Simulation summary

Ge2SiC (Pmm2, No. 25), boron substituting for carbon (B_C), 1 of 8 replaced
functional: DFT (PBEsol)
electronic density of states near the Fermi level (within about 0.4 eV): 0.203 states/eV per atom

CuTi2S4 (I41/amd), Ga substituting for Cu, 1 in 4
functional: DFT (PBEsol)
electronic density of states near the Fermi level (within about 0.4 eV): 0.541 states/eV per atom

WHfS4 (P-6m2, No. 187)
functional: r2SCAN meta-GGA
remark: doubtful
electronic density of states near the Fermi level (within about 0.4 eV): 0.128 states/eV per atom

NbWS2Se2 (P3m1, No. 156), bismuth substituting for tungsten (Bi_W), 1 of 4 replaced
functional: DFT-LDA
electronic density of states near the Fermi level (within about 0.4 eV): 0.540 states/eV per atom

ZrTiN2 (P4/mmm), P substituting for N (next to 2 Ti and 4 Zr), 1 in 16
functional: PBEsol+U
electronic density of states near the Fermi level (within about 0.4 eV): 0.416 states/eV per atom

SiSn (P3m1)
functional: WC
electronic density of states near the Fermi level (within about 0.4 eV): 0.169 states/eV per atom

Ge5C (I-4m2, No. 119), neutral hydrogen interstitial defect (H_i), 30-site supercell
functional: r2SCAN meta-GGA
electronic density of states near the Fermi level (within about 0.4 eV): 0.150 states/eV per atom

AuAg9In2 (P4/mmm, No. 123), platinum substituting for silver (Pt_Ag) (site 3 of 4), doped with 5.56% platinum
functional: PW91
remark: doubtful
electronic density of states near the Fermi level (within about 0.4 eV): 0.285 states/eV per atom

Ta2WMoSe8 (Pmm2, No. 25), neutral tantalum monovacancy (V_Ta) (site 2 of 2), 24-site supercell
functional: vdW-DF-C09
remark: doubtful: the average over energy may be far from the value at the Fermi level itself, and can even change the other way
electronic density of states near the Fermi level (within about 0.4 eV): 0.579 states/eV per atom

Si4CGe3 (Amm2, No. 38), neutral silicon monovacancy (V_Si) (next to 1 C), 32-site supercell
functional: r2SCAN meta-GGA
electronic density of states near the Fermi level (within about 0.4 eV): 0.173 states/eV per atom

Si6C5Ge (Pmm2), B substituting for C (site 3 of 3), 20% B
functional: DFT-LDA
electronic density of states near the Fermi level (within about 0.4 eV): 0.062 states/eV per atom

Co3Ni2Si10 (C2/m), Al substituting for Si (site 5 of 5), 1 in 30
functional: DFT (PBEsol)
electronic density of states near the Fermi level (within about 0.4 eV): 0.227 states/eV per atom

TiNbAl6 (C2/m, No. 12), neutral titanium antisite on the aluminum site (Ti_Al) (next to 8 Al, 3 Nb and 1 Ti), 24-site supercell
functional: DFT (PBE)
electronic density of states near the Fermi level (within about 0.4 eV): 0.371 states/eV per atom

MgAg3 (Cmmm, No. 65), indium substituting for magnesium (In_Mg), 1 of 8 replaced
functional: DFT-LDA
electronic density of states near the Fermi level (within about 0.4 eV): 0.278 states/eV per atom

CoNi4Al5 (Cmmm, No. 65)
functional: DFT (PBEsol)
electronic density of states near the Fermi level (within about 0.4 eV): 0.494 states/eV per atom
near-EF spin polarization: 0.32 %
largest atomic spin magnetic moment: 0.236 Bohr magnetons

VMoN2 (P63/mmc, No. 194), tungsten substituting for vanadium (W_V), 1 of 8 replaced
functional: r2SCAN+rVV10
electronic density of states near the Fermi level (within about 0.4 eV): 0.288 states/eV per atom

Zr3CN (R3c, No. 161), neutral carbon antisite on the nitrogen site (C_N), 30-site supercell
functional: DFT (PBE)
electronic density of states near the Fermi level (within about 0.4 eV): 0.624 states/eV per atom

CeCu2Ge2 (I4/mmm, No. 139), bismuth substituting for germanium (Bi_Ge), doped with 10% bismuth
functional: DFT (PBEsol)
electronic density of states near the Fermi level (within about 0.4 eV): 1.173 states/eV per atom
near-EF spin polarization: 55.64 %
total spin moment per cell: 3.227 Bohr magnetons
largest atomic spin magnetic moment: 0.596 Bohr magnetons

In4PAsSb2 (R3m, No. 160), neutral phosphorus antisite on the arsenic site (P_As), 32-site supercell
functional: r2SCAN meta-GGA
remark: doubtful
electronic density of states near the Fermi level (within about 0.4 eV): 0.041 states/eV per atom

Co2PtPd (Cmmm, No. 65)
functional: DFT (PBE)
electronic density of states near the Fermi level (within about 0.4 eV): 1.237 states/eV per atom
near-EF spin polarization: -67.54 %
largest atomic spin magnetic moment: 1.918 Bohr magnetons

CrFeAl2 (P4/mmm, No. 123), tungsten substituting for chromium (W_Cr), 1 of 8 replaced
functional: DFT-LDA
electronic density of states near the Fermi level (within about 0.4 eV): 0.903 states/eV per atom
near-EF spin polarization: 1.31 %
largest atomic spin magnetic moment: 2.175 Bohr magnetons

Si7Ge3CSn3 (Cm, No. 8)
functional: SCAN
electronic density of states near the Fermi level (within about 0.4 eV): 0.050 states/eV per atom

ZrTi3Nb2N6 (P4/mmm, No. 123), carbon substituting for nitrogen (C_N) (next to 6 Ti), doped with 16.7% carbon
functional: DFT-LDA
electronic density of states near the Fermi level (within about 0.4 eV): 0.375 states/eV per atom

SnO (tin(II) oxide), indium substituting for tin (In_Sn) in a sheet, doped with 25% indium
functional: DFT (PBE)
remark: doubtful
electronic density of states near the Fermi level (within about 0.4 eV): 0.356 states/eV per atom

Ti3Co3Ge2Si (P3, No. 143), neutral cobalt antisite on the titanium site (Co_Ti), 27-site supercell
functional: r2SCAN+rVV10
remark: doubtful: the average over energy may be far from the value at the Fermi level itself, and can even change the other way
electronic density of states near the Fermi level (within about 0.4 eV): 0.697 states/eV per atom

Ru3Pd (Pm-3m, No. 221)
functional: DFT (PBEsol)
electronic density of states near the Fermi level (within about 0.4 eV): 1.179 states/eV per atom
arithmetic mean of the Voigt and Reuss shear moduli: 179.8 GPa
modulus of elasticity (Hill average): 451.9 GPa
highest phonon frequency at q = 0 for the cell used in the calculation: 218.0 cm^-1
orientationally averaged unscreened plasma frequency: 8.450 eV
ρ × λ (directional average): 4.139 10⁻¹⁶ Ω m²

NiCu (P-6m2, No. 187), iron substituting for nickel (Fe_Ni) (site 3 of 3), doped with 20% iron
functional: DFT (PBEsol)
remark: doubtful: the cells may be in different spin or electronic states, so their differences needn't come from the stated change
electronic density of states near the Fermi level (within about 0.4 eV): 0.987 states/eV per atom
total spin moment per cell: 3.785 Bohr magnetons

ScZnSi (P-6m2, No. 187)
functional: rev-vdW-DF2
electronic density of states near the Fermi level (within about 0.4 eV): 0.422 states/eV per atom

auricupride (Cu3Au)
functional: SCAN
electronic density of states near the Fermi level (within about 0.4 eV): 0.279 states/eV per atom

Ti3W3Al2C4 (P-3m1, No. 164), neutral titanium monovacancy (V_Ti) (6-fold site), 48-site supercell
functional: DFT (PBE)
electronic density of states near the Fermi level (within about 0.4 eV): 0.401 states/eV per atom

ordered Sn0.125Ge0.25Si0.625 (P3m1, No. 156)
functional: DFT-LDA
electronic density of states near the Fermi level (within about 0.4 eV): 0.107 states/eV per atom

Al (aluminium) (Fm-3m, No. 225), substitutional cadmium atom (Cd_Al), doped with 3.7% cadmium
functional: DFT (PBEsol)
remark: doubtful: the k-mesh, or the interpolation on it, may be too coarse
electronic density of states near the Fermi level (within about 0.4 eV): 0.401 states/eV per atom